* Si3Ge(112) [P-4m2] [diamond structure (110)]/KLaTe2(10-14) [R-3m] junction: r²SCAN+rVV10 with HSE06 band edges ΔEv (Si3Ge relative to KLaTe2) 1.03 eV, ΔEc (Si3Ge relative to KLaTe2) -0.101 eV
* LiZnP(110) [F-43m]/GaN(110) [F-43m] junction: r²SCAN+rVV10 with HSE06 band edges ΔEv (LiZnP relative to GaN) 2.01 eV, ΔEc (LiZnP relative to GaN) 0.860 eV
* K2PdCl4(201) [P4/mmm]/CuGaTe2(110) [I-42d] junction: r²SCAN+rVV10 with HSE06 band edges ΔEv (K2PdCl4 relative to CuGaTe2) -2.39 eV, ΔEc (K2PdCl4 relative to CuGaTe2) -0.543 eV
* MgO(100) [Fm-3m]/Al4CO4(010) [Cmc21] junction: r²SCAN+rVV10 with HSE06 band edges ΔEv (MgO relative to Al4CO4) 0.531 eV, ΔEc (MgO relative to Al4CO4) 2.01 eV
* AgIn5Se8(001) [P-42m]/ZnSe(100) [F-43m] junction, coincidence cell 2: r²SCAN+rVV10 with HSE06 band edges ΔEv (AgIn5Se8 relative to ZnSe) -1.23 eV, ΔEc (AgIn5Se8 relative to ZnSe) -2.39 eV
* LaYO3(100) [Pnma]/Ge3N4(10-10) [P31c] junction: r²SCAN+rVV10 with HSE06 band edges ΔEv (LaYO3 relative to Ge3N4) -1.27 eV, ΔEc (LaYO3 relative to Ge3N4) 1.26 eV
* MoTe2(0001) [P63/mmc]/Na2PtO2(011) [Immm] junction: r²SCAN+rVV10 with HSE06 band edges ΔEv (MoTe2 relative to Na2PtO2) -0.179 eV, ΔEc (MoTe2 relative to Na2PtO2) -2.16 eV
* KLaO2(10-14) [R-3m]/AlP(110) [F-43m] junction: r²SCAN+rVV10 with HSE06 band edges ΔEv (KLaO2 relative to AlP) -1.69 eV, ΔEc (KLaO2 relative to AlP) 1.18 eV